Computed values

Q: What does RPBE on rescaled r2SCAN geometries give for cleavage through a sheet of Pt on Ir sites in the (111) plane of Ir [Fm-3m] (3.91 Pt per nm² or 1 per 4 primitive cells of the plane, neutral cell, cut between atomic planes 2.22 Å apart) (remark: not checked against measurements)?
A: The W_sep(with Pt) − W_sep(pure) per Pt atom for rigid cleavage is -0.52 eV, the σ_max of the rigid traction–separation curve (estimated at the r²SCAN peak position) is 34.5 GPa and the relative change in peak traction compared with the pure crystal, estimated at the r2SCAN peak opening is -7.5 %.